Calculated properties

Task: estimate the DFT (r2SCAN) result for F on O's site in amorphous InGaZnO4 of low density (5.53 g/cm³) (at an O site originally bonded to Zn at 1.82 Å, Ga at 1.90 Å, In at 2.21 Å, In at 2.49 Å) (remark: a learned potential made the glass; not checked against measurements; one site in one model; includes a lasting rearrangement of the glass).
Answer: (-/+) CTL below the CBM -0.70 eV